At the r2SCAN meta-GGA level, Mg4Ga3 (space group P-3, No. 147) shows a states at the Fermi level per eV per atom of its element (Ga 4s) of 0.066 and a states at the Fermi level per eV per atom of its element (Ga 4p) of 0.42.